Computed values

compound	symmetry	functional	result
monoclinic K<sub>2</sub>LiScI<sub>5</sub>Br	Cm	r²SCAN	mean bond length at the Br site for 2-fold coordination 2.680 Å; mean bond length at the I site for 2-fold coordination 2.956 Å
monoclinic CsRbLi<sub>2</sub>BrCl<sub>3</sub>	Cm	HSE06	mean bond length at the Br site for 2-fold coordination 2.534 Å; mean bond length at the Cl site for 2-fold coordination 2.411 Å
orthorhombic Zn<sub>2</sub>BrCl<sub>3</sub>	Fmm2	r2SCAN+D3(BJ)	mean bond length at the Br site for 2-fold coordination 2.400 Å
CdBr3	C2	GGA-PBEsol	mean bond length at the Br site for 2-fold coordination 2.584 Å